First-principles data

1. AlBAsSb (space group #160), neutral H interstitial, 28-atom cell, chemical potentials of the pure elements: PET-OMat-S (machine-learned potential) formation energy 0.7 eV
2. GeO2 (space group Pa-3), neutral O vacancy, 24-atom cell, O-rich: PBE+D3(BJ) (remark: doubtful: it includes the strain energy of another functional's geometry) formation energy 4.1 eV